PBEsol on HSE06 geometries run on 4H-SiC, B(C)–Cl(C) center, 4H polytype, charge +1, spin 1/2, on the hexagonal site of C and the quasi-cubic site of C, about Cs symmetry, nucleus: Si with 3 C at 1.83 to 1.84 Å, 1 Cl at 2.49 Å and 3 Si at 2.61 to 2.62 Å, with the most spin (remark: the isotropic part lacks core polarization) finished: A_iso(²⁹Si) = -146 MHz, ²⁹Si anisotropic hyperfine parameter b (with A∥ = a + 2b) = -40.6 MHz